| formula | symmetry | case | theory | remark | result |
|---|---|---|---|---|---|
| CuAl₈ | I4/mmm | +2% biaxial strain parallel to (001) | r2SCAN meta-GGA | doubtful | strain-induced change in total energy 7.948 meV per atom |
| Ti7Mo6 | R-3m | -0.75% biaxial strain in the (0001) plane | MACE-MPA-0 (machine-learned potential) | - | strain-induced change in total energy 1.765 meV per atom; mean biaxial stress (tension positive) -2.245 GPa |
| GeSiO₄ | P-42₁m | +1.6% biaxial strain parallel to (001) | PET-OMAD-S (machine-learned potential) | - | strain-induced change in total energy 5.430 meV per atom; mean biaxial stress (tension positive) 6.050 GPa |
| Sc₅Ag₄In | P4/mmm | +2.25% biaxial strain parallel to (001) | SevenNet-l3i5 (machine-learned potential) | - | strain-induced change in total energy 2.777 meV per atom; mean biaxial stress (tension positive) 1.024 GPa |
| KMgBiI₆ | P312 | +0.5% biaxial strain parallel to (0001) | PET-OMAD-S (machine-learned potential) | - | strain-induced change in total energy 0.148 meV per atom; mean biaxial stress (tension positive) 0.116 GPa |
| Ga8P4As3Sb | P3m1 | +1% uniaxial strain along [11-20] | DFT (PBEsol) | - | strain-induced change in total energy 0.732 meV per atom; uniaxial stress σ (positive in tension) 1.150 GPa |
| Ba₃Au₂Zn₂P₄ | P-3m1 | biaxially strained by -3% in the (0001) plane, cell otherwise fixed | MACE-MPA-0 (machine-learned potential) | - | strain-induced change in total energy 22.73 meV per atom; mean biaxial stress (tension positive) -5.388 GPa |
| Hf₃PtSe₈ | P1 | biaxially strained by -3% in the (001) plane, cell otherwise fixed | SevenNet-l3i5+D3(BJ) (machine-learned potential) | - | strain-induced change in total energy 14.40 meV per atom; mean biaxial stress (tension positive) -3.737 GPa |
| InCuTiCl₆ | P312 | +0.75% biaxial strain parallel to (0001) | r2SCAN meta-GGA | - | strain-induced change in total energy 0.215 meV per atom; mean biaxial stress (tension positive) 0.311 GPa |
| Tl₃AsSe₃ | R3m | uniaxial [1-100] strain of +0.75% | DFT (PBEsol) | - | strain-induced change in total energy 0.085 meV per atom; uniaxial stress σ (positive in tension) 0.143 GPa |
| Pd₂CuSn₄ | R-3m | +3% biaxial strain parallel to (11-20) | PET-MAD-S 1.6 (machine-learned potential) | - | strain-induced change in total energy 9.694 meV per atom; mean biaxial stress (tension positive) 2.430 GPa |
| Ru₄Si₃Ge | R3 | uniaxial [1-100] strain of -1.2% | DFT (PBEsol) | - | strain-induced change in total energy 1.729 meV per atom; uniaxial stress σ (positive in tension) -3.481 GPa |
| antiperovskite Ca3SnO | Pm-3m | -1.5% uniaxial strain along [111] | r2SCAN-L | - | strain-induced change in total energy 2.318 meV per atom; uniaxial stress σ (positive in tension) -1.969 GPa |
| LaFe₄Al₈ | I4/mmm | -2.25% biaxial strain parallel to (001) | r2SCAN+rVV10 | doubtful | strain-induced change in total energy 13.89 meV per atom; mean biaxial stress (tension positive) -6.713 GPa |
| AlPO4 | P6422 | +2% biaxial strain in the (0001) plane, other dimensions held | r2SCAN meta-GGA | - | strain-induced change in total energy 8.249 meV per atom; mean biaxial stress (tension positive) 4.995 GPa |
| γ′-TaCo₃ | - | sheared by +2.25% between the [001] and [110] axes | PET-OMat-S (machine-learned potential) | - | strain-induced change in total energy 3.154 meV per atom; shearing stress 3.716 GPa |
| full-Heusler Co₂FeAl | - | +1.6% biaxial strain parallel to (110) | PET-OMat-S (machine-learned potential) | - | strain-induced change in total energy 7.011 meV per atom; mean biaxial stress (tension positive) 5.893 GPa |
| InAlCl₆ | C2 | uniaxial [100] strain of +1.5%, laterally clamped | PET-MAD-S 1.6+D3(BJ) (machine-learned potential) | - | strain-induced change in total energy 0.989 meV per atom; uniaxial stress σ (positive in tension) 0.853 GPa |
| KAgC2N2 | R-3m | -2% uniaxial strain along [1-100] | DFT (PBEsol) | - | strain-induced change in total energy 0.257 meV per atom; uniaxial stress σ (positive in tension) -0.123 GPa |
| C6HF5O | Cc | -3% uniaxial strain along [100], other dimensions held | DFT-LDA | - | strain-induced change in total energy 1.353 meV per atom; uniaxial stress σ (positive in tension) -1.497 GPa |
| MoCo2NiSi5 | Cm | +0.5% uniaxial strain along [001] | GFN1-xTB (tight binding) | - | strain-induced change in total energy 0.122 meV per atom; uniaxial stress σ (positive in tension) 0.337 GPa |
| Ir₅Ni₃ | I-4m2 | -1.6% biaxial strain parallel to (001) | CHGNet 0.3.0 (machine-learned potential) | - | strain-induced change in total energy 4.690 meV per atom; mean biaxial stress (tension positive) -4.010 GPa |
| Cu₂GeSTe₂ | Imm2 | sheared by +1.5% between the [100] and [010] axes | PET-OMat-S (machine-learned potential) | - | strain-induced change in total energy 0.328 meV per atom; shearing stress 0.251 GPa |
| RbErS₂ | R-3m | uniaxial [1-100] strain of +2%, laterally clamped | SevenNet-0 (machine-learned potential) | - | strain-induced change in total energy 2.654 meV per atom; uniaxial stress σ (positive in tension) 1.547 GPa |